Calculations on alpha-aluminum fluoride in R-3c with r2SCAN yield an elastic stiffness constant C33 of 193.5 GPa, an elastic stiffness constant C44 of 89.16 GPa, a polycrystalline Poisson's ratio ν (Hill average) of 0.004, a vL (polycrystal) of 6.592 km/s, a polycrystalline shear wave velocity of 4.653 km/s and an elastic Debye temperature θD of 681.9 K.